Crystal & Space group & System & Method & Remark & Substitution energy [eV] \\
\hline
Sr$_{2}$Rh$_{3}$Sn & R$\bar{3}$m & Pb atom occupying a Sn lattice site, 1 in 4 & rev-vdW-DF2 & doubtful: it includes the strain energy of another functional's geometry & 0.88 \\